Calculated properties

Q: What does PBE give for Sc3InBN5 (space group R3m)?
A: The density is 5.162 g cm⁻³, the average nearest-neighbor distance ⟨d$_{NN}$⟩ is 2.175 Å, the unit-cell edge length a is 3.143 Å, the c lattice constant is 37.30 Å and the average distance from the B site to its 6 nearest neighbors is 2.046 Å.

Q: What does PBEsol give for ordered PbS$_{0.5}$Se$_{0.5}$ (space group R$\bar{3}$m)?
A: The mean atomic volume is 27 Å³/atom.